Computed values

Formula	System	Functional	Remark	Result
polar Pca2₁ phase of ZrO2 doped with N on 6.25% of anion sites and compensated by vacancies on 3.12% of O sites	variable-cell relaxation to zero stress, Zr32O58N4 supercell	r²SCAN+rVV10	not checked against measurements; the polar phase is strongly distorted; a more distorted form of the stress-free polar phase is lower	unit-cell parameter a 5.221 angstrom; lattice constant b 5.086 angstrom; c-axis lattice parameter 5.110 angstrom
barium-doped Hf0.5Zr0.5O2 in the polar Pca2_1 phase, Ba on 3.12% of cation sites with compensating V_O on 1.56% of O sites	(111) thin film under -2% biaxial strain, one quasirandom Zr16Hf15BaO63 supercell	r²SCAN	not checked against measurements	unit-cell parameter a 5.239 angstrom; lattice constant b 5.021 angstrom; c-axis lattice parameter 5.070 angstrom
perovskite SrTiO3 with 2 In for Ti and 1 O vacancy in 8 formula units	lowest arrangement found, stress-free, space group P1, pseudocubic axes a ≤ b ≤ c	LDA	not checked against measurements	cell parameter a 3.870 angstrom; lattice parameter b 3.901 angstrom; c-axis lattice constant 3.955 angstrom; V/Z 59.72 Å^3; average inter-octahedral bond angle at the shared anions 165.2 degrees; greatest deviation of any interaxial angle from 90° 0.3 degrees
8-formula-unit anatase TiO2 cell containing 1 substitutional Ba_Ti and 2 interstitial H_i	energetically preferred among sampled configurations, mechanically free, P1 structure, axes a ≤ b of the anatase parent cell	GGA-PBEsol	not checked against measurements; its symmetry isn't settled	cell parameter a 3.799 angstrom; lattice parameter b 3.808 angstrom; c-axis lattice constant 10.685 angstrom; V/Z 38.63 Å^3; greatest deviation of any interaxial angle from 90° 1.6 degrees
Ruddlesden-Popper phase Sr3Ti2O7	(001) film clamped to the lattice of SrMoO3, space group Cmc21, the ideal Ruddlesden-Popper cell's axes a ≤ b	LDA	not checked against measurements; functionals give different space groups	cell parameter a 3.919 angstrom; lattice parameter b 3.919 angstrom; c-axis lattice constant 19.784 angstrom; V/Z 151.93 Å^3; average inter-octahedral bond angle at the shared anions 175.0 degrees
perovskite-type SrTiO3 in which barium replaces 1 of the strontium atoms in 4 formula units	stress-free, space group Pm, pseudocubic axes a ≤ b ≤ c	GGA-PBEsol	not checked against measurements; a lower form of the perovskite cell exists	cell parameter a 3.910 angstrom; lattice parameter b 3.922 angstrom; c-axis lattice constant 3.922 angstrom; V/Z 60.14 Å^3; average inter-octahedral bond angle at the shared anions 174.7 degrees; greatest deviation of any interaxial angle from 90° 0.1 degrees
zinc and vanadium co-doped AlN, rocksalt phase, at 4.17% and 2.08% of the cation sites, respectively	fully relaxed, single Al45Zn2VN48 SQS	r²SCAN	not checked against measurements	unit-cell parameter a 4.055 angstrom
Ce-substituted Pca2₁ HfO2, 6.25% of cation sites	(001) thin film under 0% biaxial strain, one quasirandom Hf30Ce2O64 supercell	r²SCAN+rVV10	not checked against measurements	unit-cell parameter a 5.252 angstrom; lattice constant b 5.046 angstrom; c-axis lattice parameter 5.073 angstrom
polar orthorhombic (space group No. 29) HfO2 with Ce on 12.5% of cation sites, the dopants arranged to fill adjacent cation planes normal to c in turn	variable-cell relaxation to zero stress, Hf28Ce4O64 supercell	LDA	-	unit-cell parameter a 5.216 angstrom; lattice constant b 5.038 angstrom; c-axis lattice parameter 5.056 angstrom
anatase TiO2 with 1 Al for Ti and 1 F for O in 16 formula units	lowest arrangement found, stress-free, space group Pm, the ideal anatase cell's axes a ≤ b	LDA	not checked against measurements	cell parameter a 3.736 angstrom; lattice parameter b 3.738 angstrom; c-axis lattice constant 9.440 angstrom; V/Z 32.96 Å^3
rock salt GaN	variable-cell relaxation to zero stress	r²SCAN	-	unit-cell parameter a 4.218 angstrom
polar orthorhombic (Pca21) Hf0.5Zr0.5O2 with Er on 6.25% of the cation sites and compensating vacancies on 1.56% of the O sites	(111) film at 0% biaxial strain, one quasi-random Hf15Zr15Er2O63 cell	r²SCAN	not checked against measurements	unit-cell parameter a 5.271 angstrom; lattice constant b 5.068 angstrom; c-axis lattice parameter 5.111 angstrom